Computed values

amorphous In-Ga oxide (In:Ga = 1:5), Ga atom (neighbours O at 1.83, 1.85 and 1.87 Å; H at 1.52 Å; nearest metal Ga at 2.83 Å; 1.52 Å from the defect) at an O vacancy holding two H (charge 0; as two H on metals; the missing O was bonded to 3 Ga; nearest metals Ga at 1.9 Å, Ga at 1.9 Å, Ga at 2.1 Å, Ga at 3.1 Å and Ga at 3.6 Å)
functional: r2SCAN ΔSCF
remark: not checked against measurements; a learned potential made the glass
core-level Ga 2p binding-energy shift (relative to its element's mean in the defect-free film): -0.47 eV

a-GaZnO (Ga:Zn = 2:1), Ga atom (with a share of the trapped electrons; neighbours O at 1.84, 1.85 and 1.95 Å; nearest metal Ga at 2.43 Å; 1.62 Å from the defect) at an O vacancy (charge 0; the missing O was bonded to 2 Ga and 2 Zn; nearest metals Ga at 1.6 Å, Ga at 1.8 Å, Zn at 2.5 Å, Zn at 2.6 Å and Zn at 2.8 Å)
functional: HSE06 ΔSCF on r2SCAN geometries
remark: not checked against measurements; a learned potential made the glass
core-level Ga 2p binding-energy shift (relative to its element's mean in the defect-free film): -0.69 eV

a-GaZnO (Ga:Zn = 5:1), Ga atom (with a share of the trapped electrons; neighbours O at 1.85, 1.97 and 2.01 Å; nearest metal Ga at 2.51 Å; 1.44 Å from the defect) at an O vacancy (charge 0; the missing O was bonded to 3 Ga; nearest metals Ga at 1.3 Å, Ga at 1.4 Å, Ga at 3.0 Å, Ga at 3.2 Å and Ga at 3.5 Å)
functional: LAK ΔSCF on r2SCAN geometries
remark: not checked against measurements; a learned potential made the glass; includes a lasting rearrangement of the glass
core-level Ga 2p binding-energy shift (relative to its element's mean in the defect-free film): -0.11 eV

Ga₂O₃ in the amorphous state, Ga atom (neighbours O at 1.87, 1.87 and 1.87 Å; H at 1.52 Å; nearest metal Ga at 2.94 Å; 1.52 Å from the defect) at an O vacancy holding one H (charge -1; as H on metal; the missing O was bonded to 3 Ga; nearest metals Ga at 1.6 Å, Ga at 1.9 Å, Ga at 2.1 Å, Ga at 3.2 Å and Ga at 3.4 Å)
functional: HSE06 ΔSCF on r2SCAN geometries
remark: not checked against measurements; a learned potential made the glass; metals trap two of the electrons; without the cell's charged background, about 0.2 eV higher per unit of positive charge
core-level Ga 2p binding-energy shift (relative to its element's mean in the defect-free film): -0.27 eV